At the LAK + Landauer transport level, Sc at the Σ5 (210)[001] symmetric tilt grain boundary in fcc Cu (substituting for Cu, 1.17 solute atoms per nm²) (remark: the same calculation in r2SCAN missed its lab check on pure metals' clean boundaries; the solute changed the boundary's structure; may not be converged) shows a solute contribution to the specific grain boundary resistance of 0.083 fΩ m², a specific resistance of 0.228 fΩ m², a mean probability of electron backscattering at the interface of 20.9 % and an areal Landauer conductance of 0.9136 ×10¹⁵ S/m².
According to r2SCAN + Landauer transport, interstitial C at the asymmetric 22° grain boundary (10 -9 -1 7)/(5 -11 6 7) in hcp Ru (site ranked 3 of 101 from the most stable by a learned potential, 0.84 solute atoms per nm²) (remark: this method missed its lab check on pure metals' clean boundaries) has a solute contribution to the specific grain boundary resistance of -0.014 fΩ m², a specific resistance of 0.648 fΩ m², a R̄ (incident from (10 9̄ 1̄ 7) grain) of 50.2 %, a R̄ (incident from (5 1̄1 6 7) grain) of 51.3 % and an areal Landauer conductance of 0.7828 ×10¹⁵ S/m².
According to r2SCAN + Landauer transport, the S-substituted Σ5 (210)[001] STGB (Al site) of CsCl-type NiAl (number of solute atoms per unit GB area = 1.36 nm⁻²) (remark: this method missed its lab check on pure metals' clean boundaries; may not be converged) has a solute contribution to the specific grain boundary resistance of -0.008 fΩ m², a specific resistance of 0.809 fΩ m², a mean probability of electron backscattering at the interface of 45.1 % and an areal Landauer conductance of 0.5577 ×10¹⁵ S/m².
At the PBEsol + Landauer transport level, Mg at the Σ3 (112)[11̄0] coherent twin boundary in bcc Mo (substituted for Mo, areal solute concentration 2.74 atoms/nm²) (remark: the same calculation in r2SCAN missed its lab check on pure metals' clean boundaries; the solute hardly binds there; the solute's site lies off the boundary plane; may not be converged) shows a solute contribution to the specific grain boundary resistance of 0.159 fΩ m², a specific resistance of 0.807 fΩ m², a mean probability of electron backscattering at the interface of 50.0 % and an areal Landauer conductance of 0.6193 ×10¹⁵ S/m².
According to LAK + Landauer transport, Cl in the Σ = 5 (310) symmetric tilt boundary of fcc Rh, tilt axis [001] (substituted for Rh, areal solute concentration 1.09 atoms/nm²) (remark: the same calculation in r2SCAN missed its lab check on pure metals' clean boundaries; the solute changed the boundary's structure; may not be converged) has a solute contribution to the specific grain boundary resistance of 0 fΩ m², a specific resistance of 0.503 fΩ m², a mean probability of electron backscattering at the interface of 54.5 % and an areal Landauer conductance of 1.084 ×10¹⁵ S/m².
At the PBEsol + Landauer transport level, the Σ75 (3 4̄ 0)/(2 1̄1 10) asymmetric GB (52.2°) of CsCl-type RuAl with Ru occupying Al sites (minimum-energy configuration among those tested, 1.5 antisite atoms/nm²) (remark: the same calculation in r2SCAN missed its lab check on pure metals' clean boundaries; includes any change in the boundary's own structure; without spin, though a magnetic state lies lower) shows a solute contribution to the specific grain boundary resistance of 0.021 fΩ m².